TiZrSe2Te2, sheet by DFT-PBE -> average nearest-neighbour interatomic distance 2.671 Å, thickness t measured between outermost atomic centres 3.371 Å, length of lattice vector a 3.775 Å, lattice parameter b 6.544 Å, mean distance d_avg of the 6 nearest atoms from the Ti site 2.700 Å
MgZn2Te3 in P3m1, #156 by PBEsol+D3(BJ) -> harmonic mean of the directional hole effective masses 0.236 m0
h-boron nitride, uniaxial [1-100] strain of -2.4% by HSEsol -> computed band gap 4.83 eV [lab value: unstrained BN (hexagonal, P63/mmc): band gap 6.4 eV (approximate)]
lead metastannate (PbSnO3) in P4mm, #99, at the lattice parameters of PbTiO3 by rev-vdW-DF2 -> average nearest-neighbour interatomic distance 2.095 Å, avg. 1NN shell distance (Sn site) 1.982 Å
In6TeSe2S3 in Cm, #8, uniaxial [100] strain of -3.6% by r2SCAN+D3(BJ) -> harmonic mean of the directional hole effective masses 0.270 m0
tungsten digermanide (WGe2) in I4/mmm, #139, under an applied pressure of 4.5 GPa by DFT-PBE (remark: without LO-TO splitting) -> highest phonon wavenumber at q = 0 (without LO–TO splitting) 270 cm^-1
Na4PbO3 in Cc, #9 by MACE-MPA-0 (machine-learned potential) (remark: without LO-TO splitting) -> highest phonon wavenumber at q = 0 (without LO–TO splitting) 504 cm^-1
ordered GeS0.2Te0.8 in Cm, #8, (001) biaxial strain, ε = -1.2% by GLLB-SC -> average electron effective mass 0.28 m0